First-principles data

| crystal | case | functional | remark | result |
|---|---|---|---|---|
| amorphous multicomponent oxide with In, Ga and Zn cations in a mole ratio of 4:1:1 | O atom (neighbours In at 2.10 Å (which has 4 O), Zn at 2.13 Å (5 O), In at 2.27 Å (6 O), In at 2.29 Å (4 O); 3.31 Å from the defect) at an O vacancy with one H 3.5 Å away (charge 0; as H on metal; the missing O was bonded to 2 In, 1 Ga and 1 Zn; the metals nearest to the vacant site are Zn at 1.9 Å, In at 1.9 Å, Zn at 2.7 Å, In at 2.7 Å and In at 3.5 Å) | HSE06 on r2SCAN geometries | a learned potential made the glass; it may ionize in a larger cell; this form is never the stable one in HSE06 | atomic s spin population ρ_s in the PAW sphere 0.008 electrons; p-electron spin moment of the atom within its PAW sphere 0.049 electrons |
| hydroxylated rutile SnO₂(110) (4.7 terminal OH nm⁻², 4.7 bridging OH nm⁻²) | reaction O-ZnCl* + H2O → O-Zn(OH)* + HCl (co-reactant's ligand exchange; following O-H* + ZnCl2 → O-ZnCl* + HCl; the grafted Zn is bonded to one O and one OH of the surface), periodic surface cell, 1.29 nm² | HSE06-D3(BJ)//r2SCAN+rVV10 | r2SCAN+rVV10 missed its lab check on barriers; a lower path may exist; no saddle was found; other bonds change too; sensitive to the slab's thickness | E_a (relative to the adsorbed state) 1.97 eV |